Relaxed structures from a DFT study of these cases:
- a Si dangling bond (backed by three Si) with added F near the interface of HfO2/SiO2 on Si(001) (model 2)
- a Si dangling bond (backed by three Si) near the interface of HfO2/SiO2 on Si(001) (model 2)

They can include metastable forms and reference structures, such as a clean host or a free molecule. Learned potentials proposed many of the starting structures, and made any amorphous part.

A periodic cell (FH3Hf33O130Si122), relaxed in HSE06:
289
Lattice="10.8885 0 0 0 10.8885 0 -0.2638 -0.329 39.0348" pbc="T T T"
O 7.956 7.973 0.216
O 2.733 8.065 0.289
O 2.672 2.571 0.376
Si 1.647 6.89 0.618
Si 9.021 9.166 0.572
Si 1.581 1.419 0.743
Si 7.359 1.62 0.659
Si 8.971 3.429 0.747
Si 6.838 6.873 0.686
Si 3.751 3.707 0.815
Si 3.842 9.182 0.755
Si 10.772 8.016 1.752
Si 5.466 2.514 1.868
Si 8.024 5.231 1.922
Si 10.774 2.52 1.969
Si 2.67 10.721 2.05
Si 2.618 5.304 2.082
Si 5.368 8.024 2.09
Si 8.093 10.748 2.055
Si 9.46 6.628 3.21
Si 4.093 1.196 3.32
Si 6.694 3.909 3.333
Si 1.217 9.332 3.271
Si 9.521 1.137 3.397
Si 1.206 3.932 3.351
Si 4.024 6.621 3.413
Si 6.697 9.424 3.408
Si 2.663 2.565 4.638
Si 8.112 7.993 4.633
Si 8.098 2.543 4.663
Si 5.364 5.241 4.736
Si 10.759 5.302 4.683
Si 2.602 8 4.665
Si 10.842 10.666 4.735
Si 5.346 10.744 4.768
Si 1.327 1.182 6.021
Si 9.427 3.916 6.041
Si 1.264 6.637 6.035
Si 6.748 6.634 6.022
Si 6.742 1.213 6.064
Si 3.986 3.9 6.071
Si 9.446 9.327 6.06
Si 3.959 9.351 6.054
Si 10.827 2.543 7.359
Si 5.379 2.56 7.419
Si 2.623 5.283 7.399
Si 8.079 5.277 7.403
Si 5.353 7.979 7.373
Si 10.809 7.977 7.415
Si 2.635 10.717 7.422
Si 8.082 10.712 7.399
Si 4.02 1.181 8.748
Si 9.457 1.195 8.734
Si 1.274 3.907 8.743
Si 6.715 9.332 8.738
Si 6.73 3.934 8.785
Si 3.993 6.636 8.765
Si 9.443 6.62 8.763
Si 1.268 9.347 8.775
Si 2.663 2.556 10.075
Si 8.14 2.584 10.115
Si 10.789 5.25 10.107
Si 5.352 5.284 10.134
Si 2.641 8.002 10.143
Si 8.076 7.979 10.109
Si 5.366 10.694 10.089
Si 10.756 10.684 10.102
Si 1.265 1.181 11.356
Si 6.766 1.171 11.381
Si 4.013 3.892 11.476
Si 1.236 6.616 11.456
Si 6.729 6.635 11.493
Si 9.399 9.333 11.506
Si 4.024 9.369 11.498
Si 9.476 3.938 11.552
Si 2.586 10.763 12.745
Si 0.019 2.512 12.798
Si 5.439 2.491 12.752
Si 2.606 5.258 12.788
Si 8.034 10.739 12.833
Si 8.053 5.29 12.913
Si 10.742 7.936 12.851
Si 5.422 8.032 12.865
Si 3.965 1.239 14.072
Si 9.494 1.178 14.108
Si 4.002 6.625 14.091
Si 1.263 9.354 14.081
Si 1.362 3.841 14.222
Si 6.74 3.801 14.223
Si 9.342 6.686 14.348
Si 6.665 9.478 14.313
Si 4.956 4.871 15.28
Si 3.374 3.095 15.401
Si 10.535 4.928 15.372
Si 2.803 8.168 15.365
Si 10.655 10.531 15.423
Si 8.385 2.652 15.538
Si 4.873 10.538 15.529
Si 8.281 8.46 15.686
O 9.42 3.859 15.894
O 3.871 9.293 15.887
O 9.538 9.459 15.988
H 0.414 0.274 16.605
O 2.073 7.473 16.637
O 0.443 5.345 16.706
F 5.314 5.277 16.799
O 8.058 1.885 16.935
O 5.051 0.404 16.97
O 3.804 2.715 16.969
O 7.569 8.328 17.171
Si 1.181 6.48 17.524
Si 4.651 1.688 17.891
O 0.011 7.353 18.209
Si 7.611 1.454 18.435
O 2.125 5.635 18.536
O 7.577 10.706 18.502
O 6.087 2.058 18.584
Si 7.573 9.096 18.606
O 3.592 1.492 19.131
O 3.882 7.436 19.076
O 8.878 8.589 19.432
O 4.145 9.963 19.39
O 8.648 2.025 19.545
O 6.312 8.541 19.491
Si 10.338 7.897 19.607
Si 3.069 6.186 19.709
Si 4.74 8.548 19.868
Si 3.628 0.334 20.228
O 4.171 5.17 20.264
O 0.564 8.778 20.301
O 10.466 3.798 20.574
O 9.959 6.597 20.565
Si 9.645 2.395 20.806
O 6.778 5.799 20.781
O 2.219 -0.108 20.944
O 2.016 6.57 20.911
O 10.729 1.151 20.998
Si 5.413 5.114 21.293
O 4.237 8.379 21.418
O 4.581 0.68 21.469
O 5.568 3.566 21.683
Hf 8.257 6.712 21.696
Hf 1.954 8.51 21.722
Hf 0.241 5.241 21.825
O 6.982 10.477 21.754
Si 1.013 0.548 21.922
O 8.775 2.443 22.181
O 9.091 8.659 22.267
Si 5.671 0.217 22.525
O 6.811 7.952 22.639
Si 7.678 9.353 22.7
O 0.68 10.021 22.697
O 9.195 5.446 22.799
O 5.075 5.754 22.806
O 1.656 1.588 22.929
O 0.572 7.364 22.98
O -0.007 3.722 23.075
O 2.028 5.026 23.136
O 6.048 1.486 23.472
O 2.915 8.184 23.524
Hf 5.402 3.542 23.619
Hf 4.917 7.727 23.633
O 5.356 9.972 23.669
Hf 9.113 3.329 23.922
Hf 10.385 8.859 24.04
Hf 1.614 3.195 24.13
O 8.064 10.02 24.122
O 3.68 2.821 24.324
O 7.197 3.984 24.276
Hf 1.96 6.564 24.475
O 8.961 7.722 24.978
Hf 6.677 0.4 25.24
O -0.131 2.416 25.212
O 3.817 6.559 25.188
O 8.267 1.862 25.269
O 6.143 7.521 25.285
O 0.651 5.23 25.368
O 0.056 10.249 25.435
O 0.659 7.829 25.616
O 5.221 4.382 25.862
O 9.095 4.486 25.91
O 5.828 1.971 26.146
O 2.043 3.338 26.149
Hf 9.974 6.342 26.131
Hf 9.807 0.837 26.297
Hf 3.925 2.757 26.423
Hf 7.174 3.606 26.399
Hf 7.519 8.567 26.425
O 5.707 10.048 26.451
O 8.211 10.498 26.561
Hf 5.174 6.302 26.767
Hf 0.222 3.709 27.028
O 3.094 8.805 27.234
Hf 1.195 9.423 27.172
O 3.348 0.988 27.274
O 6.844 5.234 27.535
O 8.978 7.567 27.479
O 9.738 2.325 27.689
O 6.294 7.777 27.83
O 0.071 0.063 27.891
O 10.691 5.54 27.871
Hf 4.488 10.137 28.139
O 7.238 2.803 28.308
O 3.873 3.516 28.329
O 3.835 6.216 28.262
O 1.113 2.727 28.539
O 0.749 7.998 28.48
O 6.464 10.13 29.08
Hf 2.901 1.908 29.183
O 2.319 10.032 29.214
Hf 9.924 7.116 29.302
Hf 2.722 7.732 29.286
O 4.61 0.848 29.441
Hf 10.518 1.381 29.456
Hf 7.168 4.496 29.526
Hf 6.609 1.278 29.58
O 4.469 8.62 29.638
O 8.618 0.771 29.663
O 8.871 5.446 29.767
Hf 6.418 8.143 29.862
Hf 4.135 4.799 30.018
O 5.938 6.041 29.993
O 8.553 8.433 30.077
O 5.653 3.209 30.267
O 1.513 1.256 30.498
O 2.721 6.056 30.537
O 2.9 3.288 30.817
O 10.506 10.491 30.817
O 10.499 2.846 31.047
O -0.163 6.43 31.012
O 1.808 8.232 31.107
Hf 1.636 10.2 31.201
Hf 8.527 10.318 31.262
O 7.849 3.798 31.369
O 7.003 1.11 31.518
Hf 9.698 4.71 31.583
O 6.785 9.176 31.68
Hf 1.385 2.731 32.03
O 4.957 4.766 32.144
O 3.377 10.389 32.086
Hf 6.139 2.883 32.321
Hf 1.547 6.53 32.267
O 0.797 4.582 32.494
O 5.351 7.448 32.648
O 1.145 0.76 32.926
O 4.671 1.639 32.873
Si 6.181 8.753 33.138
Si 4.739 6.019 33.181
O 8.855 10.345 33.236
Si 4.196 0.164 33.291
O 9.01 5.361 33.299
O 3.171 6.227 33.381
O 0.576 7.591 33.618
O 5.329 9.981 33.751
O 6.556 3.328 34.188
O 7.396 8.442 34.171
Si 1.683 0.94 34.443
O 1.594 2.632 34.405
O 5.61 5.766 34.506
O 3.171 0.371 34.574
Si 8.547 9.537 34.605
Si 9.242 5.141 34.868
O 10.193 3.817 35.031
Si 0.029 7.64 35.116
Si 6.394 4.543 35.213
O 9.909 8.904 35.233
O 10.023 6.365 35.542
O 0.77 0.406 35.649
Si 0.803 3.57 35.552
O 7.874 4.971 35.699
O 1.628 4.906 35.792
O 7.906 10.394 35.84
O 1.32 7.543 36.133
O 5.485 4.259 36.516
Si 1.926 6.173 36.772
O 0.736 2.662 36.885
Si 0.243 1.121 37.014
O 3.543 6.179 36.961
O 9.535 1.065 37.119
Si 8.354 -0.03 37.316
Si 4.685 5.184 37.564
O 7.132 0.672 38.141
O 1.147 5.887 38.18
O 8.986 9.634 38.195
O 0.872 0.451 38.335
H 9.078 3.484 38.395
O 5.759 6.057 38.4
O 3.948 4.112 38.496
H 4.204 9.443 38.578
